Calculated properties

compound & space group & system & method & remark & result \\
\hline
Ti2RhPtGa2 & P-6m2 & - & SevenNet-l3i5 (machine-learned potential) & - & minimum optical phonon frequency ω$_{min}$ at the Γ point (imaginary modes negative) 28.48 1/cm \\
Zr$_2$Ni$_2$Ga & Cmmm & - & DFT (PBEsol) & - & minimum optical phonon frequency ω$_{min}$ at the Γ point (imaginary modes negative) 102.2 1/cm \\
molybdenum diarsenide & P6$_3$/mmc & - & HSE12s & - & minimum optical phonon frequency ω$_{min}$ at the Γ point (imaginary modes negative) 65.67 1/cm \\
LaReSi$_2$ & Cmcm & on the lattice of LaMnSi2 & DFT (PBEsol) & - & minimum optical phonon frequency ω$_{min}$ at the Γ point (imaginary modes negative) 67.43 1/cm \\
Cd$_3$Zn$_2$Se$_2$Te$_3$ & R3m & +1.5% biaxial strain in the (0001) plane & HSE06 hybrid DFT & - & minimum optical phonon frequency ω$_{min}$ at the Γ point (imaginary modes negative) 25.37 1/cm \\
RuSi2 & I4/mcm & - & PET-OMat-S (machine-learned potential) & - & minimum optical phonon frequency ω$_{min}$ at the Γ point (imaginary modes negative) -104.5 1/cm \\
MgCdHgSe3 & Cm & - & PET-OMAD-S (machine-learned potential) & - & minimum optical phonon frequency ω$_{min}$ at the Γ point (imaginary modes negative) 27.71 1/cm \\
Zr$_4$W & I4/m & - & HSE06 hybrid DFT & - & minimum optical phonon frequency ω$_{min}$ at the Γ point (imaginary modes negative) 69.13 1/cm \\
digallium pentatelluride & I4/m & +2.25% uniaxial strain along [100] & r2SCAN meta-GGA & - & minimum optical phonon frequency ω$_{min}$ at the Γ point (imaginary modes negative) 64.96 1/cm \\
NiBiIn$_4$ & P4/mmm & - & BEEF-vdW & - & minimum optical phonon frequency ω$_{min}$ at the Γ point (imaginary modes negative) 35.51 1/cm \\
Mo$_3$Ir & Pm-3n & -1% uniaxial strain along [111] & r2SCAN meta-GGA & - & minimum optical phonon frequency ω$_{min}$ at the Γ point (imaginary modes negative) 85.55 1/cm \\
Sr$_2$ZnTe$_2$F$_2$ & P-4m2 & - & DFT (PBEsol) & - & minimum optical phonon frequency ω$_{min}$ at the Γ point (imaginary modes negative) 61.42 1/cm; direction-averaged optical dielectric constant 5.797; directionally averaged long-wavelength refractive index 2.408 \\
HfTaNiSi$_3$ & Amm2 & - & DFT (PBEsol) & - & minimum optical phonon frequency ω$_{min}$ at the Γ point (imaginary modes negative) 122.2 1/cm \\
PtCd$_5$ & P-62m & - & DFT (PBEsol) & - & minimum optical phonon frequency ω$_{min}$ at the Γ point (imaginary modes negative) 69.90 1/cm; phonon-limited in-plane resistivity ρ$_{ab}$ at 300 K 8.305 micro-ohm cm; phonon-induced electrical resistivity in the c direction at 300 K 6.880 micro-ohm cm; e-ph coupling constant 0.336; electronic mean free path ℓ at 300 K 14.36 nm \\
Zn2Hg2SeTe3 & P3m1 & -1.6% biaxial strain in the (10-10) plane & PET-MAD-S 1.6 (machine-learned potential) & - & minimum optical phonon frequency ω$_{min}$ at the Γ point (imaginary modes negative) 20.02 1/cm \\
Al$_5$AsSb$_4$ & R3m & +1.5% shear strain between [0001] and [11-20] & HSE06 hybrid DFT & - & minimum optical phonon frequency ω$_{min}$ at the Γ point (imaginary modes negative) 40.70 1/cm \\
TiPt$_2$S$_2$Se$_4$ & P3m1 & -1.5% biaxial strain in the (0001) plane & GFN1-xTB (tight binding) & doubtful: it relaxed to a cell whose proportions differ from the given one's by over 8% & minimum optical phonon frequency ω$_{min}$ at the Γ point (imaginary modes negative) -50.11 1/cm \\
TiTa7 & P4/mmm & - & SevenNet-l3i5 (machine-learned potential) & - & minimum optical phonon frequency ω$_{min}$ at the Γ point (imaginary modes negative) 75.33 1/cm \\
W2CuPd3 & Pmm2 & - & EAM (force field) & - & minimum optical phonon frequency ω$_{min}$ at the Γ point (imaginary modes negative) -25.63 1/cm \\
MgZnPoTe & Cc & - & PET-MAD-S 1.6 (machine-learned potential) & - & minimum optical phonon frequency ω$_{min}$ at the Γ point (imaginary modes negative) 48.52 1/cm \\
TiMnGa & I4mm & - & HSE06 hybrid DFT & - & minimum optical phonon frequency ω$_{min}$ at the Γ point (imaginary modes negative) 191.9 1/cm \\
Y$_2$Mn$_2$CoNiGe$_4$ & C222 & - & r2SCAN meta-GGA & - & minimum optical phonon frequency ω$_{min}$ at the Γ point (imaginary modes negative) 54.78 1/cm \\
Fr3CsBr4Cl4 & Amm2 & - & PET-MAD-S 1.6 (machine-learned potential) & - & minimum optical phonon frequency ω$_{min}$ at the Γ point (imaginary modes negative) 26.41 1/cm \\
K$_2$AcLaO$_4$ & P2/m & - & r2SCAN meta-GGA & - & minimum optical phonon frequency ω$_{min}$ at the Γ point (imaginary modes negative) 59.67 1/cm; direction-averaged optical dielectric constant 3.420; directionally averaged long-wavelength refractive index 1.849 \\